DFT results

InMoTe2Br (Pca2_1)
functional: hybrid DFT (HSE06)
calculated band gap: 1.55 eV

chalcopyrite MgSiN2 (I-42d)
functional: hybrid DFT (HSE06)
calculated band gap: 4.75 eV
experimental value: MgSiN2 (Pna21): band gap 5.6 eV (X-ray emission and absorption)

KBiO3 (R-3c)
functional: DFT (r2SCAN)
calculated band gap: 0.17 eV
experimental value: KBiO3 (phase not stated): band gap 2.04 eV

SbOF2 (P-1)
functional: HSE06+D3
calculated band gap: 2.55 eV

SnSbSe (P3m1)
functional: hybrid DFT (HSE06)
remark: without spin-orbit coupling
calculated band gap: 0.11 eV

Ba2Zn2BrF7 (P2_1/m)
functional: DD-r2SCANH with spin-orbit coupling
calculated band gap: 7.41 eV

CuAu-ordered In0.5Ga0.5P
functional: hybrid DFT (HSE06)
calculated band gap: 1.75 eV
experimental value: In0.5Ga0.5P (phase not stated): band gap 1.8 eV

CaGdCo4As4 (P4/mmm)
functional: DFT (r2SCAN)
calculated band gap: 0.00 eV

aluminum rhodium oxide Al2Rh4O9 (P-3c1)
functional: hybrid DFT (HSE06)
calculated band gap: 3.14 eV

magnesium nitride Mg3N2 (R3m)
functional: hybrid DFT (HSE06)
calculated band gap: 2.32 eV
experimental value: Mg3N2 (anti-bixbyite, Ia-3): band gap 2.8 eV

rock-salt LaN (Fm-3m)
functional: hybrid DFT (HSE06)
calculated band gap: 0.79 eV

wurtzite BeS
functional: DD-RSH-CAM
calculated band gap: 5.29 eV
experimental value: BeS (F-43m): band gap 5.5 eV

Ga2PSe (P-3m1)
functional: hybrid DFT (HSE06)
calculated band gap: 1.40 eV

barium hafnium titanium oxide Ba8HfTi7O24 (I4mm)
functional: hybrid DFT (HSE06)
calculated band gap: 3.39 eV

CdInGaGeN4 (Pc)
functional: QSGW
calculated band gap: 2.62 eV

ordered In0.5Al0.5F2 (Pnma)
functional: an optimally tuned hybrid with spin-orbit coupling
calculated band gap: 4.11 eV

Ba6SrZr(BO3)6 (R-3)
functional: hybrid DFT (HSE06)
calculated band gap: 5.88 eV

Na5Bi2Ti4Nb3O7F28 (P1)
functional: r2SCANh
calculated band gap: 5.07 eV

BN (F-43m)
functional: hybrid DFT (HSE06)
calculated band gap: 5.80 eV
experimental value: band gap 6.4 eV (cubic)

titanium silver carbide TiAg2C (I4/mmm)
functional: DFT (r2SCAN)
calculated band gap: 0.00 eV

zirconium tantalum oxide Zr2Ta2O9 (Amm2)
functional: hybrid DFT (HSE06)
calculated band gap: 4.31 eV

Cu2TiTe3 (Imm2)
functional: hybrid DFT (HSE06)
calculated band gap: 1.04 eV

strontium oxide SrO2 (C2/c)
functional: rev-vdW-DF2
calculated band gap: 2.93 eV

RbB2PO6 (Pna2_1), no spin
functional: DFT (r2SCAN)
calculated band gap: 6.13 eV

barium indium telluride BaIn4Te7 (Pmn2_1)
functional: hybrid DFT (HSE06)
calculated band gap: 1.57 eV

tin tungsten sulfide Sn5W2S13 (P312)
functional: HSE06+D3
calculated band gap: 0.41 eV

mercury vanadium oxide Hg3V2O6 (P-1)
functional: an optimally tuned hybrid with spin-orbit coupling
calculated band gap: 2.34 eV

PbSb2O6-type CaSb2O6
functional: DFT (r2SCAN)
calculated band gap: 3.66 eV
experimental value: band gap 3.6 eV (layered structure)

copper manganese sulfide Cu2MnS2 (C2)
functional: hybrid DFT (HSE06)
calculated band gap: 1.98 eV

rubidium palladium phosphide RbPd2P2 (P4/mmm)
functional: DFT (r2SCAN)
calculated band gap: 0.00 eV

SeS (P3_221)
functional: vdW-DF-cx
calculated band gap: 0.93 eV

magnesium scandium sulfide MgSc3S4 (Pm-3m)
functional: DFT (r2SCAN)
calculated band gap: 0.00 eV